Simulation summary

With r2SCAN+rVV10 with HSE06 band edges, we obtain for cubic Li2Se(111) on a rhombohedral NiBr2(0001) substrate a hole barrier from Li2Se into NiBr2 of 1.95 eV and an electron barrier from NiBr2 into Li2Se of 2.35 eV.
With r2SCAN+rVV10, we obtain for P42/mnm IrO2(100) on R-3c LaAlO3(10-14) (remark: this method failed a lab check: work of separation) an ideal work of separation of 3.08 J m-2.
Calculations on ordered Hg0.5Cd0.5S (space group Pna21) (carriers: electrons) with HSE06 with spin-orbit coupling where it matters, over all directions yield an average electron effective mass of 0.13 m₀.
With r2SCAN+rVV10 with HSE06 band edges, we obtain for cubic LiCl(100) on a cubic BeTe(100) substrate a hole barrier from LiCl into BeTe of -4.44 eV and an electron barrier from BeTe into LiCl of 1.07 eV.
With r2SCAN meta-GGA, we obtain for TaOs4Al3 (space group I4/mmm) an adhesion energy per unit area on MgO(001) from r2SCAN DFT of 2.35 J m-2.
With r2SCAN+rVV10 with HSE06 band edges, we obtain for a cubic Co2FeAl(100) contact on cubic BaSnO3(100) (remark: this method failed a lab check: a barrier's change between two metals on one substrate) a φ_Bn of -0.296 eV and a φ_Bp of 2.88 eV.
Calculations on AlCu in contact with Al2O3 with r2SCAN meta-GGA (remark: a learned potential made the glass) yield a Φ_m,vac (separated metal slab) of 4.32 eV and an unrelaxed work of separation of 1.44 J m-2.
With r2SCAN meta-GGA, we obtain for CrFeV2 (space group Fm-3m) a bulk elastic modulus of 113 GPa.
With r2SCAN+rVV10 with HSE06 band edges, we obtain for P42/mnm IrO2(101) on P63mc BeO(10-10) (remark: this method failed a lab check: a barrier's change between two metals on one substrate) a φ_Bn of 6.57 eV and a φ_Bp of 3.02 eV.
With r2SCAN+rVV10 with HSE06 band edges, we obtain for cubic NaBr(100) on a rhombohedral Bi2Se3(0001) substrate a hole barrier from NaBr into Bi2Se3 of -1.04 eV and an electron barrier from Bi2Se3 into NaBr of 4.08 eV.
With r2SCAN+rVV10 with HSE06 band edges, we obtain for cubic CdF2(110) on a cubic Si(110) substrate, lattice match 2 a hole barrier from CdF2 into Si of -4.52 eV and an electron barrier from Si into CdF2 of -0.408 eV. As measured, the interface of Si with CdF2 has a conduction band offset of 0.6 eV (Si's edge is the higher, film, across a thin CaF2 layer on Si(111), XPS).
Calculations on the Al0.9375In0.0625As/GaSb0.9375As0.0625 heterojunction grown on InP(110) with HSE06+SOC yield an electron barrier from Al0.9375In0.0625As into GaSb0.9375As0.0625 of -0.0859 eV, a hole barrier from Al0.9375In0.0625As into GaSb0.9375As0.0625 of -1.28 eV, a theoretical E_g(Al0.9375In0.0625As) of 1.80 eV and a theoretical E_g(GaSb0.9375As0.0625) of 0.428 eV.